Calculated properties

According to DFT (r2SCAN), cubic Y4RuAg in F-43m has a 4d-projected electron count per Y site in the occupied bands of 2.0, a centre of gravity of the occupied Y 4d states with respect to the Fermi energy of -1.48 eV, a 4d-projected electron count per Ru site in the occupied bands of 7.6, a centre of gravity of the occupied Ru 4d states with respect to the Fermi energy of -2.00 eV, a 4d-projected electron count per Ag site in the occupied bands of 9.8 and a centre of gravity of the occupied Ag 4d states with respect to the Fermi energy of -4.87 eV.

At the DFT (r2SCAN) level, tetragonal CeNiAsO in P4/nmm shows a N(EF) of 0.90 per eV per atom.

According to r2SCAN+rVV10, triclinic C21H17N in P-1 has an electric field gradient Vzz at N of -8.31 ×10²¹ V/m², a nitrogen electric field gradient (EFG) asymmetry parameter of 0.17, a magnitude of the N quadrupole coupling constant of 4.11 MHz and a highest zero-field quadrupole resonance frequency of the N nuclei of 3.26 MHz.

According to hybrid DFT (HSE06), rhombohedral ZnGe(SO4)3 in R3c has a calculated electronic band gap of 4.94 eV.

According to DFT (r2SCAN), hexagonal CeNiZn in P-62m has an electric field gradient Vzz at Zn of 1.36 ×10²¹ V/m², a zinc electric field gradient (EFG) asymmetry parameter of 0.40, a magnitude of the Zn quadrupole coupling constant of 4.01 MHz and a highest zero-field quadrupole resonance frequency of the Zn nuclei of 1.17 MHz.

At the DFT (r2SCAN) level, Ir3In7 in Im-3m shows a ΔEf of -0.26 eV atom⁻¹.

According to r2SCAN+U, monoclinic AlVO3 in P21/m has a mean net atomic charge of Al from Bader analysis of 2.58 e, a mean net atomic charge of V from Bader analysis of 1.94 e and a mean net atomic charge of O from Bader analysis of -1.51 e.

According to hybrid DFT (HSE06), triclinic C14H8Ag2N8 in P-1 has a calculated electronic band gap of 2.96 eV.